| formula | case | functional | remark | ¹⁷O C_Q [MHz] | electric field gradient asymmetry parameter |
|---|---|---|---|---|---|
| low-density amorphous InGaZnO4 (5.24 g/cm³) | O atom (bonded to 1 In, 1 Ga and 1 Zn; 2.15 Å from the defect) at interstitial H (charge -1; as a hydroxyl; nearest metals In at 2.5 Å, In at 2.7 Å, Zn at 2.8 Å, In at 2.8 Å and In at 3.1 Å) | r2SCAN | such values missed their lab check; a learned potential made the glass; metals trap two of the electrons, and in HSE06 such forms are almost never as stable as charge +1; includes a lasting rearrangement of the glass | 5.02 | 0.60 |